Cs₄Co₂SeS₃F₂ (#8) was studied in GGA-PBEsol (remark: doubtful), where its conduction-band effective mass equals 1.99 m_e.
Within r2SCAN+rVV10, the (0001) Ti₄Ir₂Co surface (#166) (slab thickness = 13.8 Å) is found to have a calculated bandgap of 0.00 eV.